Simulation summary

According to DFT-r2SCAN, Pd4Ag3Sn (I4/mmm) has a reflectance (450 nm) of 53 %, a reflectance (550 nm) of 57 %, a reflectance (633 nm) of 60 % and a reflectance (650 nm) of 61 %.

At the DFT-r2SCAN level, FeRhGa₂ (P4/mmm, no. 123) shows a reflectance (450 nm) of 48 %, a reflectance (550 nm) of 50 %, a reflectance (633 nm) of 54 % and a reflectance (650 nm) of 55 %.

At the DFT-r2SCAN level, Ca2Pt7Al12 (P-6) shows a reflectance (450 nm) of 48 %, a reflectance (550 nm) of 55 %, a reflectance (633 nm) of 60 % and a reflectance (650 nm) of 60 %.

According to DFT-r2SCAN, CaMnNiP₂ (I4̄m2, no. 119) has a reflectance (450 nm) of 39 %, a reflectance (550 nm) of 39 %, a reflectance (633 nm) of 41 % and a reflectance (650 nm) of 42 %.

At the DFT-r2SCAN level, MgPt₂P (Pnma, no. 62) shows a reflectance (450 nm) of 43 %, a reflectance (550 nm) of 40 %, a reflectance (633 nm) of 43 % and a reflectance (650 nm) of 44 %.

According to DFT-r2SCAN, Eu₂BN₂Cl (R3̄m, no. 166) has a reflectance (450 nm) of 11 %, a reflectance (550 nm) of 13 %, a reflectance (633 nm) of 18 % and a reflectance (650 nm) of 18 %.

According to DFT-r2SCAN, Zr₂GaGe₃ (Amm2, no. 38) has a reflectance (450 nm) of 54 %, a reflectance (550 nm) of 55 %, a reflectance (633 nm) of 52 % and a reflectance (650 nm) of 52 %.

According to DFT-r2SCAN, NiGaAl (Pnma, no. 62) has a reflectance (450 nm) of 41 %, a reflectance (550 nm) of 47 %, a reflectance (633 nm) of 53 % and a reflectance (650 nm) of 56 %.

According to DFT-r2SCAN, Sc₅RuGa₂ (Pbam, no. 55) has a reflectance (450 nm) of 46 %, a reflectance (550 nm) of 49 %, a reflectance (633 nm) of 55 % and a reflectance (650 nm) of 55 %.

According to DFT-r2SCAN, ScZr₂Co₂ (P4/mbm, no. 127) has a reflectance (450 nm) of 56 %, a reflectance (550 nm) of 55 %, a reflectance (633 nm) of 57 % and a reflectance (650 nm) of 58 %.

At the DFT-r2SCAN level, Mg₂GaAl₃ (R3̄m, no. 166) shows a reflectance (450 nm) of 84 %, a reflectance (550 nm) of 83 %, a reflectance (633 nm) of 81 % and a reflectance (650 nm) of 81 %.

According to DFT-r2SCAN, MgAg₆In (Amm2, no. 38) has a reflectance (450 nm) of 77 %, a reflectance (550 nm) of 79 %, a reflectance (633 nm) of 86 % and a reflectance (650 nm) of 87 %.

According to DFT-r2SCAN, Mg2AuGa8 (P4/mmm) has a reflectance (450 nm) of 83 %, a reflectance (550 nm) of 82 %, a reflectance (633 nm) of 82 % and a reflectance (650 nm) of 82 %.

At the DFT-r2SCAN level, HfTiAs (I4/mmm, no. 139) shows a reflectance (450 nm) of 48 %, a reflectance (550 nm) of 49 %, a reflectance (633 nm) of 54 % and a reflectance (650 nm) of 55 %.

According to DFT-r2SCAN, Sc₂Pt₅Au (Pbam, no. 55) has a reflectance (450 nm) of 68 %, a reflectance (550 nm) of 64 %, a reflectance (633 nm) of 61 % and a reflectance (650 nm) of 59 %.

According to DFT-r2SCAN, Ag₂Au₈Ge (P4/mmm, no. 123) has a reflectance (450 nm) of 52 %, a reflectance (550 nm) of 70 %, a reflectance (633 nm) of 84 % and a reflectance (650 nm) of 85 %.

At the DFT-r2SCAN level, Mg₂Hf₂Rh₃ (R3̄m, no. 166) shows a reflectance (450 nm) of 42 %, a reflectance (550 nm) of 53 %, a reflectance (633 nm) of 50 % and a reflectance (650 nm) of 49 %.

According to DFT-r2SCAN, Mo₂Ni₆P₃ (Pmmn, no. 59) has a reflectance (450 nm) of 47 %, a reflectance (550 nm) of 55 %, a reflectance (633 nm) of 54 % and a reflectance (650 nm) of 54 %.

According to DFT-r2SCAN, La₂TiIr₄Si₃ (P4̄m2, no. 115) has a reflectance (450 nm) of 47 %, a reflectance (550 nm) of 44 %, a reflectance (633 nm) of 43 % and a reflectance (650 nm) of 43 %.

According to DFT-r2SCAN, PtCu (P-6m2) has a reflectance (450 nm) of 59 %, a reflectance (550 nm) of 60 %, a reflectance (633 nm) of 65 % and a reflectance (650 nm) of 66 %.

According to DFT-r2SCAN, LaMgNiGa2 (Imm2) has a reflectance (450 nm) of 53 %, a reflectance (550 nm) of 52 %, a reflectance (633 nm) of 53 % and a reflectance (650 nm) of 53 %.

At the r2SCAN+rVV10 level, Sr₃Ir₂Sb₄ (C2/m, no. 12) shows a reflectance (450 nm) of 42 %, a reflectance (550 nm) of 46 %, a reflectance (633 nm) of 48 % and a reflectance (650 nm) of 47 %.

According to DFT-r2SCAN, CaLaPdSi3 (Fmmm) has a reflectance (450 nm) of 44 %, a reflectance (550 nm) of 48 %, a reflectance (633 nm) of 45 % and a reflectance (650 nm) of 45 %.

At the DFT-r2SCAN level, Hf2Rh (I4/mmm) shows a reflectance (450 nm) of 51 %, a reflectance (550 nm) of 58 %, a reflectance (633 nm) of 51 % and a reflectance (650 nm) of 50 %.